Computed values

baddeleyite-type hafnium(IV) oxide, substitutional osmium on the hafnium site, μ_tot(q = -2) = 0 μB, μ_tot(q = -3) = 1 μB
functional: DD-r2SCAN
remark: a lower electronic state was found; one charge is never the lowest (negative U); one vibration describes it poorly; the host also self-traps holes; from an extrapolated curve; such barriers missed their lab check, and real ones can be far lower
Marcus capture barrier (hole capture at charge -3): 0.76 eV